Calculated properties

| formula | symmetry | case | measured | method | remark | result |
|---|---|---|---|---|---|---|
| CdSiSe₂ | P6̄m2 | uniaxial strain ε = -1% along [0001] | - | rev-vdW-DF2 | - | DOS within ~0.2 eV of EF 0.250 states/eV per atom; elastic strain energy 0.569 meV atom⁻¹; uniaxial normal stress (compression negative) -0.665 GPa |
| NiIr₂ | Immm | - | - | LDA | - | DOS within ~0.2 eV of EF 1.079 states/eV per atom; average electron speed at the Fermi level 3.784 10⁵ m/s |
| C15 ZrV₂ | Fd3̄m | - | - | revPBE | - | DOS within ~0.2 eV of EF 1.862 states/eV per atom |
| yttrium dialuminide | Fd3̄m | - | C11 171 GPa | r2SCAN | - | DOS within ~0.2 eV of EF 0.532 states/eV per atom; Hill-averaged shear modulus GH 66.33 GPa; E_Hill 158.1 GPa; second-order elastic constant C11 189.4 GPa; second-order elastic constant C12 33.34 GPa; second-order elastic constant C44 59.50 GPa |
| ZnSiSb₂ | P4/mmm | - | - | PBE+SOC | doubtful | DOS within ~0.2 eV of EF 0.459 states/eV per atom |
| ZrMoGeSi3 | Amm2 | -1.5% uniaxial strain along [100] | - | LDA | - | DOS within ~0.2 eV of EF 0.398 states/eV per atom |
| InSbSe₂ | P3m1 | fixed AuSbSe₂ cell | - | PBEsol | - | DOS within ~0.2 eV of EF 0.943 states/eV per atom; average electron speed at the Fermi level 2.868 10⁵ m/s |
| ZnCu2 | I4/mmm | on the lattice of MgCu2 | - | PBE | - | DOS within ~0.2 eV of EF 0.310 states/eV per atom |
| SrFeNO₂ | P4/mmm | biaxially strained by +1% in the (001) plane | - | PBE | - | DOS within ~0.2 eV of EF 0.461 states/eV per atom; spin polarization ratio near the Fermi energy -13.06 %; max. atomic spin moment ms 2.053 μB; elastic strain energy 1.836 meV atom⁻¹; mean in-plane stress (negative in compression) 2.583 GPa |
| PdNiAg₂ | Pmmm | (010) biaxial strain, ε∥ = +1.6%, ε⊥ = 0 | - | PBE | - | DOS within ~0.2 eV of EF 1.018 states/eV per atom; spin polarization ratio near the Fermi energy -59.97 %; max. atomic spin moment ms 0.475 μB; elastic strain energy 6.292 meV atom⁻¹; mean in-plane stress (negative in compression) 3.901 GPa |
| IrAgCuIn | Pmmm | biaxially strained by -0.75% in the (001) plane | - | WC | - | DOS within ~0.2 eV of EF 0.267 states/eV per atom; average electron speed at the Fermi level 6.802 10⁵ m/s |
| MnCuPd₂ | Pmmm | - | - | PBE | not the ground state | DOS within ~0.2 eV of EF 0.385 states/eV per atom; average electron speed at the Fermi level 5.082 10⁵ m/s; spin polarization ratio near the Fermi energy -14.68 %; max. atomic spin moment ms 3.870 μB |
| Sc4In2SbAs | P4/mmm | - | - | PBEsol | - | DOS within ~0.2 eV of EF 0.876 states/eV per atom |
| TaNbN₂ | P6̄m2 | - | - | LDA (VWN) | - | DOS within ~0.2 eV of EF 0.191 states/eV per atom; average electron speed at the Fermi level 4.602 10⁵ m/s |
| Pt6BiSb | I4mm | - | - | PBEsol | doubtful | DOS within ~0.2 eV of EF 0.245 states/eV per atom |
| TbCuIn | P6̄2m | - | - | r2SCAN | doubtful: the run may have ended in a false, metastable or unconverged electronic or spin state | DOS within ~0.2 eV of EF 1.959 states/eV per atom; spin polarization ratio near the Fermi energy -80.81 %; max. atomic spin moment ms 6.030 μB |
| Mn6RuPtC2 | P4/mmm | - | - | r2SCAN | - | DOS within ~0.2 eV of EF 0.720 states/eV per atom; spin polarization ratio near the Fermi energy 47.00 %; max. atomic spin moment ms 3.341 μB |
| BaFeO₃ | P6₃/mmc | - | - | WC | - | DOS within ~0.2 eV of EF 0.297 states/eV per atom; spin polarization ratio near the Fermi energy -100 %; max. atomic spin moment ms 1.680 μB |
| WTiS₂Se₂ | P6̄m2 | - | - | LDA | - | DOS within ~0.2 eV of EF 0.239 states/eV per atom |
| HFeS₂ | Cmcm | under an applied pressure of 9 GPa | - | LDA | doubtful | DOS within ~0.2 eV of EF 0.696 states/eV per atom |
| Nb₂S₃Se | P3m1 | - | - | rev-vdW-DF2 | - | DOS within ~0.2 eV of EF 0.901 states/eV per atom |
| SnPbGe₂ | Pmn2₁ | biaxially strained by -1% in the (001) plane | - | LAK | - | DOS within ~0.2 eV of EF 0.051 states/eV per atom |
| GaB₄N₃Sb₂ | R3m | - | - | PBEsol | - | DOS within ~0.2 eV of EF 0.210 states/eV per atom |
| alpha-titanium monoxide | - | biaxially strained by -1% in the (001) plane | - | PBEsol+U | doubtful: the average over energy may be far from the value at the Fermi level itself, and can even change the other way | DOS within ~0.2 eV of EF 0.284 states/eV per atom |
| Ni₂GeSi | Pmc2₁ | - | - | PBEsol | - | DOS within ~0.2 eV of EF 0.306 states/eV per atom |
| Al₂CoNi | P4/mmm | - | - | PBE | - | DOS within ~0.2 eV of EF 0.456 states/eV per atom; spin polarization ratio near the Fermi energy 18.79 %; max. atomic spin moment ms 0.530 μB |
| hafnium phosphide | P6₃/mmc | - | - | rev-vdW-DF2 | - | DOS within ~0.2 eV of EF 0.521 states/eV per atom; average electron speed at the Fermi level 4.444 10⁵ m/s |
| AgAl | P-6m2 | -1.6% biaxial strain in the (0001) plane | - | PW91 | - | DOS within ~0.2 eV of EF 0.260 states/eV per atom; average electron speed at the Fermi level 10.20 10⁵ m/s; mean in-plane stress (negative in compression) -1.974 GPa |
| PdNb₂S₆ | C2/m | - | - | LDA | - | DOS within ~0.2 eV of EF 0.163 states/eV per atom |
| SnSeTe | - | 2D slab | - | PBEsol | - | DOS within ~0.2 eV of EF 0.625 states/eV per atom |
| Li₂Cl₃ | R3̄c | - | - | LAK | - | DOS within ~0.2 eV of EF 0.987 states/eV per atom |
| RuB4 | Pnnm | -2.4% uniaxial strain along [100] | - | PBE | doubtful | DOS within ~0.2 eV of EF 0.202 states/eV per atom |